RPBE predicts that Hf3ZrO8 (P-4m2) (remark: doubtful) has a reciprocal of the direction-averaged inverse hole effective mass of 1.298 m_0.
DFT (PBEsol) predicts that Sn₅CdO₆ (Cm, No. 8) (remark: doubtful) has a reciprocal of the direction-averaged inverse hole effective mass of 1.427 m_0.
DFT (PBE) gives thortveitite-type In₂Si₂O₇ ((100) biaxial strain, ε = +1.5%) (remark: doubtful) a reciprocal of the direction-averaged inverse hole effective mass of 2.126 m_0.
DFT (PBEsol) predicts that GaZnInO4 (R3m) (remark: doubtful) has a reciprocal of the direction-averaged inverse hole effective mass of 1.048 m_0.
DFT (PBE) gives AgTlTeO₃ (Iba2, No. 45) (sheared by +1.12% between the [100] and [010] axes) a reciprocal of the direction-averaged inverse hole effective mass of 3.582 m_0.
r2SCAN meta-GGA predicts that In₂AlPAs₂ (Imm2, No. 44) (sheared by +4.5% between the [010] and [001] axes) has a reciprocal of the direction-averaged inverse hole effective mass of 0.178 m_0, an energy difference ΔE with respect to the unstrained lattice of 7.565 meV per atom and a shear component of the stress tensor of 2.111 GPa.
DFT (PBE) gives Ge₃Hf₃N₈ (P6̄, No. 174) ((0001) biaxial strain, ε = -1%) a reciprocal of the direction-averaged inverse hole effective mass of 1.380 m_0, an energy difference ΔE with respect to the unstrained lattice of 2.553 meV per atom and an average in-plane stress (tensile positive) of -2.592 GPa.
DFT (PBE) predicts that In2O3 (Pbcn) (+1.5% biaxial strain in the (001) plane) (remark: doubtful) has a reciprocal of the direction-averaged inverse hole effective mass of 2.643 m_0.
DFT (PBEsol) gives a two-dimensional structure of PtSe₂ (+2.4% in-plane uniaxial strain perpendicular to the shortest lattice vector) (remark: doubtful) a reciprocal of the direction-averaged inverse hole effective mass of 0.658 m_0.
DFT (PBE) predicts that NaKO (F4̄3m, No. 216) (remark: doubtful) has a reciprocal of the direction-averaged inverse hole effective mass of 4.207 m_0.
DFT (PBEsol) gives Na₂PdC₂ (P3̄m1, No. 164) (+2% biaxial strain parallel to (0001), zero out-of-plane strain) (remark: doubtful) a reciprocal of the direction-averaged inverse hole effective mass of 0.735 m_0.
rev-vdW-DF2 gives ScBN₂ (Pmm2, No. 25) a reciprocal of the direction-averaged inverse hole effective mass of 1.262 m_0.
DFT (PBEsol) gives CsRbPtCl₆ (F4̄3m, No. 216) a reciprocal of the direction-averaged inverse hole effective mass of 2.911 m_0.
r2SCAN meta-GGA predicts that InGa₂Al₅N₈ (P4̄2m, No. 111) has a reciprocal of the direction-averaged inverse hole effective mass of 0.595 m_0.
GFN1-xTB (tight binding) predicts that Mo₂S₃Se (Pmm2, No. 25) (remark: doubtful: it relaxed to a cell whose proportions differ from the given one's by over 8%) has a reciprocal of the direction-averaged inverse hole effective mass of 1.357 m_0.
LAK predicts that MoWS₂Se₂ (P6̄m2, No. 187) has a reciprocal of the direction-averaged inverse hole effective mass of 0.696 m_0.
r2SCAN meta-GGA gives Zn3HgS4 (P3m1) a reciprocal of the direction-averaged inverse hole effective mass of 0.512 m_0.
DFT-LDA gives spinel Sn₃N₄ (Fd3̄m, No. 227) (under 12 GPa) (remark: doubtful) a reciprocal of the direction-averaged inverse hole effective mass of 0.806 m_0.
r2SCAN meta-GGA gives CsScMo₂O₈ (P3̄m1, No. 164) (-1% uniaxial deformation along [11̄00]) (remark: doubtful) a reciprocal of the direction-averaged inverse hole effective mass of 3.461 m_0.
PBE+D3 predicts that Sn2S3Se (Ima2) (-1% biaxial strain in the (001) plane) (remark: doubtful) has a reciprocal of the direction-averaged inverse hole effective mass of 0.759 m_0.
DFT (PBEsol) predicts that ScGa₂N₃ (Imm2, No. 44) (remark: doubtful) has a reciprocal of the direction-averaged inverse hole effective mass of 1.985 m_0.
DFT (PBEsol) predicts that Bi₂GaAlO₆ (P6̄m2, No. 187) has a reciprocal of the direction-averaged inverse hole effective mass of 1.234 m_0.
DFT (PBEsol) gives Cu2InAlO4 (P2/m) a reciprocal of the direction-averaged inverse hole effective mass of 1.085 m_0.
WC gives ZrTiO₄ (I4̄m2, No. 119) ((001) biaxial strain, ε = +2%) a reciprocal of the direction-averaged inverse hole effective mass of 2.172 m_0.
r2SCAN meta-GGA gives MgZn4O5 (R3m) (at 20 GPa) a reciprocal of the direction-averaged inverse hole effective mass of 0.776 m_0.
DFT-LDA gives Al2PAs (P3m1) (+2% uniaxial strain along [0001]) a reciprocal of the direction-averaged inverse hole effective mass of 0.339 m_0, an energy difference ΔE with respect to the unstrained lattice of 3.684 meV per atom and a uniaxial stress (tension positive) of 2.800 GPa.
GFN1-xTB (tight binding) predicts that 21R-SiC (-0.75% uniaxial deformation along [0001]) has a reciprocal of the direction-averaged inverse hole effective mass of 0.923 m_0. Experimentally, unstrained SiC (alpha, wurtzite, P63mc) has a hole mass of 1 m_e (300 K).
DFT (PBEsol) predicts that Cs₂PbSnBr₆ (Fm3̄m, No. 225) (+1.6% uniaxial deformation along [001]) has a reciprocal of the direction-averaged inverse hole effective mass of 0.081 m_0, an energy difference ΔE with respect to the unstrained lattice of 1.484 meV per atom and a uniaxial stress (tension positive) of 0.757 GPa.
GLLB-SC predicts that HfTiO₄ (P4/nbm, No. 125) (remark: doubtful) has a reciprocal of the direction-averaged inverse hole effective mass of 3.462 m_0.
r2SCAN meta-GGA predicts that MoW₃Te₈ (Imm2, No. 44) (remark: doubtful) has a reciprocal of the direction-averaged inverse hole effective mass of 0.514 m_0.
DFT (PBE) gives SnSi5C6 (P3m1) (+2.25% biaxial strain in the (0001) plane) a reciprocal of the direction-averaged inverse hole effective mass of 0.633 m_0 and an average in-plane stress (tensile positive) of 10.20 GPa.
DFT (PBE) gives ZrSi2O6 (C222) (remark: doubtful) a reciprocal of the direction-averaged inverse hole effective mass of 1.984 m_0.